Computed values

monoclinic VP2 (No. 12), r2SCAN-optimized geometry with lattice parameters b < c < a
functional: HSE06 + Boltzmann transport with a constant mean free path
remark: not checked against measurements; its Fermi surface is small, so slight doping could change this greatly
transverse orbital magnetoresistance Δρ/ρ at Bλ = 100 T nm (averaged over three axes): 5.4 %
transverse orbital magnetoresistance Δρ/ρ at Bλ = 1000 T nm (averaged over three axes): 130 %
longitudinal orbital MR (three-axis average, field × mean free path = 100 T nm): 2.0 %
longitudinal orbital MR (three-axis average, field × mean free path = 1000 T nm): 22 %